DFT results

PBEsol predicts that Al3GePd3Pt [R3, rhombohedral] has a theoretical bandgap energy of 0.00 eV. MACE-MPA-0 (machine-learned potential) predicts that TiOsP [P-62m] has a formation energy from the elements of -0.86 eV atom⁻¹. AM05 gives Mg2HfZrO6 [Fm-3m] (remark: doubtful: it includes the strain energy of another functional's geometry) a formation energy from the elements of -2.51 eV atom⁻¹. rVV10 predicts that GeS7SbSc3 [P3m1, trigonal] (remark: doubtful) has a conduction-band effective mass of 1.36 m₀. PBEsol gives SnSi3O8 [Immm] (+1.5% biaxial strain in the (010) plane) a lowest q = 0 optical phonon frequency ν_opt (minus sign if imaginary) of -150.8 cm-1, an average high-frequency dielectric constant of 3.805 and an orientationally averaged refractive index in the long-wavelength limit of 1.951. r²SCAN predicts that Ba4O8SnZr [C2/m, monoclinic] has a theoretical direct band gap of 4.164 eV. PBE gives O6PbRu2Sr [I-42m, tetragonal] (+1.6% biaxial strain in the (100) plane) a theoretical bandgap energy of 0.00 eV. PBE predicts that a two-dimensional crystal of Ge5P6Si (+2.4% biaxial strain in its plane) has a hole eff. mass (directional harmonic avg.) of 1.534 m₀. PBEsol predicts that ordered Sc0.5In0.5N [R-3m, rhombohedral] has a hole eff. mass (directional harmonic avg.) of 0.412 m₀. PBE gives ordered K0.8Na0.2Cl [I4/m, tetragonal] (at 8 GPa) a mean atomic volume of 23.6 Å³/atom. PET-OMat-S (machine-learned potential) predicts that Au4BiIn7 [Amm2, orthorhombic] has a mean atomic volume of 25.7 Å³/atom. HSEsol gives AgLiO [I4/mmm, tetragonal] (started as I4/mmm) a theoretical bandgap energy of 2.29 eV. rVV10 gives BN2V [P-6m2, hexagonal] (remark: not the ground state) a lowest q = 0 optical phonon frequency ν_opt (minus sign if imaginary) of -286.0 cm-1. PBEsol predicts that CuIn3As2Se2 [P-4m2] (+3% uniaxial strain along [110]) (remark: doubtful) has an average strain perpendicular to the loading direction of -1.122 %. CHGNet 0.3.0+D3(BJ) (machine-learned potential) gives CuNaO [I4/mmm, tetragonal] (+3% uniaxial strain along [100]) an E_strained − E_unstrained of 1.897 meV per atom and a uniaxial stress σ (positive in tension) of 1.338 GPa. optB88-vdW predicts that Al6NbTi [Cmmm, orthorhombic] (remark: without LO-TO splitting) has a highest phonon wavenumber at q = 0 (without LO–TO splitting) of 370 cm-1.